Computed values

We ran PBE+U on AgAuV2O4 (space group Ama2) and found that its ΔH_f is -1.74 eV/atom.

When MgCdZnO3 (space group P1) (P1 chemical order, 69% hetero-pairs) is calculated with GGA-PBEsol, the ΔH_f is -1.73 eV/atom.

We ran r²SCAN on HfSnO4 (space group Pnc2) (remark: doubtful: it includes the strain energy of another functional's geometry) and found that its ΔH_f is -2.91 eV/atom.

When InFe3O6 (space group R3) is calculated with GGA-PBEsol, the ΔH_f is -1.31 eV/atom.